InMg₅Rh₄ (P4/mmm) / DFT (r2SCAN) / CIE 1976 lightness 83 / color coordinate a* 2 / yellowness (b*) 3 / colour coordinate C* (CIELAB) 3
B₃Mg₂Rh₅ (P4/mbm) / DFT (r2SCAN) / CIE 1976 lightness 74 / color coordinate a* -2 / yellowness (b*) 3 / colour coordinate C* (CIELAB) 4
AgPb₃Zr₅ (P6₃/mcm) / DFT (r2SCAN) / CIE 1976 lightness 75 / color coordinate a* 0.00 / yellowness (b*) 5 / colour coordinate C* (CIELAB) 5
CaGe₂RhY (C2/m) / DFT (r2SCAN) / CIE 1976 lightness 74 / color coordinate a* 0.00 / yellowness (b*) 5 / colour coordinate C* (CIELAB) 5
Mg5In4Bi (P4/mmm) / DFT (r2SCAN) / CIE 1976 lightness 91 / color coordinate a* 0.00 / yellowness (b*) 2 / colour coordinate C* (CIELAB) 2
Ni₄Si₄Th₃ (Immm) / DFT (r2SCAN) / CIE 1976 lightness 74 / color coordinate a* -1 / yellowness (b*) 1 / colour coordinate C* (CIELAB) 1
AlCa₂Cu₄Ge₃ (P-4m2) / DFT (r2SCAN) / CIE 1976 lightness 78 / color coordinate a* -4 / yellowness (b*) 15 / colour coordinate C* (CIELAB) 16
Ge₄PdPt₃Sr₂ (P-4m2) / DFT (r2SCAN) / CIE 1976 lightness 83 / color coordinate a* 0.00 / yellowness (b*) 16 / colour coordinate C* (CIELAB) 16
Ba₂GaPt₂ (C2/c) / DFT (r2SCAN) / CIE 1976 lightness 78 / color coordinate a* -1 / yellowness (b*) 11 / colour coordinate C* (CIELAB) 11
Ba₂In₂Pt (C2/m) / DFT (r2SCAN) / CIE 1976 lightness 73 / color coordinate a* 3 / yellowness (b*) 4 / colour coordinate C* (CIELAB) 5
Ca2CoAuN (P4/mmm) / DFT (r2SCAN) / CIE 1976 lightness 73 / color coordinate a* 1 / yellowness (b*) 4 / colour coordinate C* (CIELAB) 4
AlAuZr₆ (P4/mmm) / DFT (r2SCAN) / CIE 1976 lightness 81 / color coordinate a* 1 / yellowness (b*) 6 / colour coordinate C* (CIELAB) 6
N₂ScTi₂ (Immm) / DFT (r2SCAN) / CIE 1976 lightness 72 / color coordinate a* 1 / yellowness (b*) -3 / colour coordinate C* (CIELAB) 3
Cu3SnO4 (I-42m) / r2SCAN+U / CIE 1976 lightness 41 / color coordinate a* 0.00 / yellowness (b*) 1 / colour coordinate C* (CIELAB) 1
NiPd₂Sc₄Zn (R-3m) / DFT (r2SCAN) / CIE 1976 lightness 68 / color coordinate a* 7 / yellowness (b*) 9 / colour coordinate C* (CIELAB) 11
AlCCa (R-3m) / r2SCAN+rVV10 / CIE 1976 lightness 53 / color coordinate a* 4 / yellowness (b*) -3 / colour coordinate C* (CIELAB) 4
LaMgAu4Ga2 (R-3m) / DFT (r2SCAN) / CIE 1976 lightness 83 / color coordinate a* 2 / yellowness (b*) 5 / colour coordinate C* (CIELAB) 6
Pt₂YZn₉ (I4₁/amd) / DFT (r2SCAN) / CIE 1976 lightness 82 / color coordinate a* 2 / yellowness (b*) 4 / colour coordinate C* (CIELAB) 4
CuScZr (Fmmm) / DFT (r2SCAN) / CIE 1976 lightness 83 / color coordinate a* 4 / yellowness (b*) 8 / colour coordinate C* (CIELAB) 9
Mg₄Pt₄Sc₅ (I4/m) / DFT (r2SCAN) / CIE 1976 lightness 78 / color coordinate a* -1 / yellowness (b*) 7 / colour coordinate C* (CIELAB) 7
Ag₄Al₂Zn (R-3m) / DFT (r2SCAN) / CIE 1976 lightness 82 / color coordinate a* 7 / yellowness (b*) 3 / colour coordinate C* (CIELAB) 7
Sr₄Te₅Y (I4/m) / r2SCAN+rVV10 / CIE 1976 lightness 48 / color coordinate a* 0.00 / yellowness (b*) -12 / colour coordinate C* (CIELAB) 12
YAu2In (P63/mmc) / DFT (r2SCAN) / CIE 1976 lightness 74 / color coordinate a* -2 / yellowness (b*) 2 / colour coordinate C* (CIELAB) 2
Ga₂Pd₃Pt₂ (C2/m) / DFT (r2SCAN) / CIE 1976 lightness 82 / color coordinate a* 0.00 / yellowness (b*) 4 / colour coordinate C* (CIELAB) 4
RhTiZn₂ (P2₁/m) / DFT (r2SCAN) / CIE 1976 lightness 75 / color coordinate a* 2 / yellowness (b*) 0.00 / colour coordinate C* (CIELAB) 2
F₁₂NaRb₄Zn₃ (Im-3m) / DFT (r2SCAN) / CIE 1976 lightness 22 / color coordinate a* 6 / yellowness (b*) -18 / colour coordinate C* (CIELAB) 19
FeGa₂Pd (P4/mmm) / DFT (r2SCAN) / CIE 1976 lightness 79 / color coordinate a* -1 / yellowness (b*) 8 / colour coordinate C* (CIELAB) 8
Al₇Cu₄Y₃ (C2/m) / DFT (r2SCAN) / CIE 1976 lightness 79 / color coordinate a* 1 / yellowness (b*) 7 / colour coordinate C* (CIELAB) 7
CoFeS₄ (P2/m) / DFT (r2SCAN) / CIE 1976 lightness 69 / color coordinate a* -1 / yellowness (b*) -3 / colour coordinate C* (CIELAB) 3
Y3Pd8Au (R3m) / DFT (r2SCAN) / CIE 1976 lightness 79 / color coordinate a* -2 / yellowness (b*) -1 / colour coordinate C* (CIELAB) 2
AuMn₂Ti₃ (P4/mmm) / DFT (r2SCAN) / CIE 1976 lightness 74 / color coordinate a* 4 / yellowness (b*) 2 / colour coordinate C* (CIELAB) 5
GeRh₅Zn₄ (P4/mmm) / DFT (r2SCAN) / CIE 1976 lightness 76 / color coordinate a* 1 / yellowness (b*) 1 / colour coordinate C* (CIELAB) 2